Simulation summary

Task: estimate the HSE06 result for PbGeTe$_{4}$ in I422.
Answer: DOS near E$_{F}$ (about ±0.4 eV) 0.123 states/eV per atom and ω$_{max}$(Γ) of the simulation cell 184.2 cm^-1

Task: estimate the BLYP+D3(BJ) result for ZnCdSSe in Cm (-1% biaxial strain in the (001) plane).
Answer: atomic volume 24.0 A^3/atom

Task: estimate the PBEsol result for B$_{3}$PAsSb in P3m1 (-2.25% biaxial strain in the (0001) plane).
Answer: atomic volume 13.7 A^3/atom

Task: estimate the LDA result for MgCdPd$_{3}$Si in R3m (+1.6% uniaxial strain along [1-100]).
Answer: DOS near E$_{F}$ (about ±0.2 eV) 0.222 states/eV per atom